{"formula": "NbVFe2", "sg": "No. 123", "case": "W at the vanadium position, 1 in every 8 substituted", "xc": "SevenNet-l3i5 (machine-learned potential)", "remark": "doubtful: it relaxed to a cell whose proportions differ from the given one's by over 8%", "substitution energy [eV]": 0.78}